With r²SCAN, we obtain for a (015)-oriented surface of CuSi (Immm, orthorhombic) (remark: perhaps lowered by a distortion) a surface energy γ of 0.99 J m⁻². Calculations on SrV<sub>4</sub>O<sub>9</sub> (P4/n, tetragonal) with r2SCAN+U yield a Li insertion capacity of 61 mAh/g. Calculations on NaLaSn (P6<sub>3</sub>/mmc, hexagonal) with r2SCANh yield a volume per atom of 30.5 Å³/atom. With r2SCAN+U, we obtain for LiV<sub>2</sub>O<sub>5</sub> (Pmn2<sub>1</sub>, orthorhombic) a ρ<sub>calc</sub> of 3.32 g/cm³ and a decomposition energy (negative if stable) of 52 meV atom⁻¹. With r²SCAN, we obtain for cubic SrZrO<sub>3</sub> (Pm-3m, cubic) a ρ<sub>calc</sub> of 5.28 g/cm³, a decomposition energy (negative if stable) of 51 meV atom⁻¹ and a cohesive energy E<sub>c</sub> of 6.74 eV atom⁻¹. In experiments on it, the density is 5.48 g/cm³ (cubic, theoretical (X-ray) density). With r2SCAN+rVV10, we obtain for P4O7S (P-1) a ρ<sub>calc</sub> of 2.46 g/cm³, a decomposition energy (negative if stable) of 80 meV atom⁻¹ and a cohesive energy E<sub>c</sub> of 4.82 eV atom⁻¹. With r2SCAN, of the electrons alone, at long wavelengths, we obtain for SrCu<sub>2</sub>GeS<sub>4</sub> (P3<sub>2</sub>21, trigonal) a RI of 2.637 and a refractive index anisotropy (Δn) of 0.007. With HSE, we obtain for La<sub>2</sub>MgTiO<sub>6</sub> (P2<sub>1</sub>/c, monoclinic) a calculated smallest direct band-gap energy E<sub>g</sub>,dir of 4.94 eV and a bandgap calculated with spin–orbit coupling (SOC) of 4.92 eV.